First-principles data

Ga₂Sr (space group #191)
functional: PET-MAD-S 1.6 (machine-learned potential)
enthalpy of formation: -0.62 eV atom⁻¹

MoW₂VSi₈ (space group #65)
functional: PET-OMat-S (machine-learned potential)
enthalpy of formation: -0.40 eV atom⁻¹

Pt₃TeO₆ (space group #146)
functional: DFT-PBEsol
enthalpy of formation: -0.27 eV atom⁻¹

GaAl₃Sb₂As₂ (space group #42)
functional: DFT-PBEsol
enthalpy of formation: -0.22 eV atom⁻¹

Cu₃Mg (space group #65)
functional: AM05
remark: doubtful: it includes the strain energy of another functional's geometry
enthalpy of formation: 0.06 eV atom⁻¹

Pt₂GeSi (space group #26)
functional: RPBE
remark: doubtful: it includes the strain energy of another functional's geometry
enthalpy of formation: -0.51 eV atom⁻¹

GaIn₂As₃ (space group #156)
functional: SCAN
remark: doubtful: it includes the strain energy of another functional's geometry
enthalpy of formation: -0.32 eV atom⁻¹

In₂Ni₇Rb₄ (space group #166)
functional: DFT-PBE
enthalpy of formation: 0.42 eV atom⁻¹

AlYIn₂Sc₂N₆ (space group #8)
functional: PET-OMat-S (machine-learned potential)
enthalpy of formation: -1.01 eV atom⁻¹

Ru₃TiO₈ (space group #10)
functional: SevenNet-l3i5 (machine-learned potential)
enthalpy of formation: -1.48 eV atom⁻¹

Zr4Se3S (space group Pm-3m)
functional: PET-OMat-S (machine-learned potential)
enthalpy of formation: -1.07 eV atom⁻¹

AlGaBN₃ (space group #20)
functional: DFT-PBE
enthalpy of formation: -0.82 eV atom⁻¹

AgGaSeTe (space group R3m)
functional: optB88-vdW
enthalpy of formation: -0.03 eV atom⁻¹

B₃SbP₄ (space group #115)
functional: DFT-PBEsol
enthalpy of formation: -0.13 eV atom⁻¹

Sc₂Ge₂Te₅ (space group #156), P3m1 order with 29% unlike pairs
functional: DFT (LDA)
remark: doubtful: it includes the strain energy of another functional's geometry
enthalpy of formation: -0.64 eV atom⁻¹

Pb₆GaAlZr₁₀ (space group #162)
functional: DFT (LDA)
remark: doubtful: it includes the strain energy of another functional's geometry
enthalpy of formation: -0.49 eV atom⁻¹

TiHfCaSrO₆ (space group #82)
functional: DFT-PBEsol
enthalpy of formation: -3.37 eV atom⁻¹

MgCuSn (space group F-43m)
functional: DFT-PBE
enthalpy of formation: -0.18 eV atom⁻¹

γ-Ag₃SI
functional: DFT (r2SCAN)
enthalpy of formation: -0.22 eV atom⁻¹

ZrSiO₄ (space group #13)
functional: DFT-PBE
enthalpy of formation: -2.82 eV atom⁻¹
measured: ZrSiO4 (phase not stated): formation enthalpy = -2033.4 kJ/mol (298 K)

Pt₃RuZr₄Si₄ (space group #6)
functional: SevenNet-0 (machine-learned potential)
enthalpy of formation: -1.10 eV atom⁻¹

SnGe₂Te₂Se (space group #1)
functional: r²SCAN+rVV10
remark: doubtful: it includes the strain energy of another functional's geometry
enthalpy of formation: -0.15 eV atom⁻¹

ZrAl₂SrO₆ (space group #121)
functional: DFT (r2SCAN)
enthalpy of formation: -3.30 eV atom⁻¹

AlGa₂P₃ (space group #164)
functional: PET-OMat-S (machine-learned potential)
enthalpy of formation: -0.11 eV atom⁻¹

Ge4SSe3 (space group Pmmm)
functional: DFT-PBE
remark: doubtful: it includes the strain energy of another functional's geometry
enthalpy of formation: -0.20 eV atom⁻¹

Mg₂Cd₃S₅ (space group #160)
functional: PBE+SOC
remark: doubtful: it includes the strain energy of another functional's geometry
enthalpy of formation: -0.97 eV atom⁻¹

RuTiPb₂O₆ (space group #25)
functional: DFT (r2SCAN)
remark: doubtful: it includes the strain energy of another functional's geometry
enthalpy of formation: -1.87 eV atom⁻¹

GaInAs₂ (space group #8), Cm order with 61% unlike pairs
functional: PET-MAD-S 1.6+D3(BJ) (machine-learned potential)
enthalpy of formation: -0.39 eV atom⁻¹

BaLaSn2O6 (space group R32)
functional: DFT-PBE
enthalpy of formation: -2.21 eV atom⁻¹

CuMgO₂ (space group #166)
functional: TPSS
remark: doubtful: it includes the strain energy of another functional's geometry
enthalpy of formation: -1.55 eV atom⁻¹

rock-salt SiC (space group #225)
functional: DFT-PBE
remark: doubtful: it includes the strain energy of another functional's geometry
enthalpy of formation: 0.47 eV atom⁻¹
measured: SiC (cubic, beta, F-43m): formation enthalpy = -65.3 kJ/mol (298.15 K)

PtTiRb₄Br₁₂ (space group #164)
functional: DFT-PBE
enthalpy of formation: -1.37 eV atom⁻¹